First-principles data

Within DLPNO-CCSD(T)/CBS//B3LYP-D4 plus ωB97M-V/SMD solvation, the aqueous reaction NH3 + SiF(OH)3 → HF + Si(OH)3(NH2) (undissociated molecules at 1 mol/L in pure water, no explicit solvent) (remark: checked against only a few measurements; the continuum hydrates HF too weakly) is found to have a ΔG_rxn at 25 °C of 80.0 kJ mol⁻¹.

Within transition-state theory on optB88-vdW//r2SCAN+rVV10, the reaction MoO2Cl2 → MoO2Cl* + Cl* at a full inhibitor layer of hexamethyldisilazane (bound by SiMe3(NHSiMe3) → Si2C6H18N* + ½ H2; 1.7 per nm²), less one molecule per cell, on bare (100) face of TiN (surface cell area 1.78 nm², p = 10 Pa) (remark: not checked against measurements; its electronic state is in doubt; with estimated vibrations) is found to have an Arrhenius activation energy referenced to the adsorbed state at 400 °C of 0.81 eV, a lg(k/s⁻¹) for the reaction starting from the adsorbed state, 400 °C of 7.2, a base-10 logarithm of the reverse rate coefficient in s⁻¹ at 400 °C of 9.7 and a log10 of forward reaction events per site per second at 400 °C, disregarding the reverse reaction of 4.2.